DFT results

r2SCAN+rVV10 predicts that Cd(0001) in contact with α-MoB-type WB(112) has a work of separation of 1.72 J/m², a work of adhesion (at most twice the metal's surface energy) of 0.92 J/m², a contact angle of 0 degrees and a spacing of 2.24 Å.
r2SCAN+rVV10 predicts that Fd-3m CoAl2O4(111) on R-3m MgB9N(0001) has a work of separation of 2.17 J/m², a shortest distance across of 1.47 Å and an interface dipole of 0.48 eV.